Compound & System & Method & Remark & Nearest-neighbor Cr–P distance (3 P atoms) [Å] & d(Cr–P) for the 4th nearest P atom [Å] \\
\hline
gallium phosphide & Cr$_{Ga}$, charge -1, 4 unpaired electrons & DFT (PBEsol) & rough, as its electronic state depends on the k-points & 2.33 & 2.35 \\